amorphous Ga-Zn mixed oxide with a molar Ga-to-Zn ratio of 1:1, O atom (bonded to 1 Ga and 3 Zn; 3.35 Å from the defect) at interstitial H (charge -1; as a hydroxyl; nearest metals Zn at 2.3 Å, Zn at 2.5 Å, Zn at 2.6 Å, Zn at 2.6 Å and Ga at 2.8 Å) by HSE06 on r²SCAN geometries (remark: such values missed their lab check; a learned potential made the glass; metals trap two of the electrons) -> quadrupole coupling C_Q of ¹⁷O 4.94 MHz
amorphous In-Zn oxide (In:Zn = 1:1), O atom (bonded to 2 In and 1 Zn at 1.93 to 2.19 Å), defect-free, quenched sample 6 by HSE06 on r²SCAN geometries (remark: such values missed their lab check; a learned potential made the glass) -> quadrupole coupling C_Q of ¹⁷O 5.31 MHz
amorphous multicomponent oxide with In, Ga and Zn cations in a mole ratio of 1:3:6, O atom (bonded to 2 Ga and 1 Zn; 2.68 Å from the defect) at an O vacancy holding one H (charge +1; as H on metal; the missing O was bonded to 1 Ga and 3 Zn; nearest metals Zn at 1.6 Å, Ga at 2.3 Å, Zn at 2.5 Å, Ga at 3.0 Å and Zn at 3.2 Å) by DFT (r2SCAN) (remark: such values missed their lab check; a learned potential made the glass) -> quadrupole coupling C_Q of ¹⁷O 3.68 MHz, field-gradient asymmetry η 0.83
amorphous In-Ga-Zn oxide (In:Ga:Zn = 5:1:6), O atom (bonded to 1 Ga and 3 Zn; 2.01 Å from the defect) at interstitial H (charge -1; as a hydroxyl; nearest metals Zn at 2.4 Å, Zn at 2.4 Å, Zn at 2.4 Å, Ga at 2.6 Å and In at 2.7 Å) by HSE06 on r²SCAN geometries (remark: such values missed their lab check; a learned potential made the glass; it may ionize in a larger cell; metals trap two of the electrons, and in HSE06 such forms are almost never as stable as charge +1; includes a lasting rearrangement of the glass) -> quadrupole coupling C_Q of ¹⁷O -2.51 MHz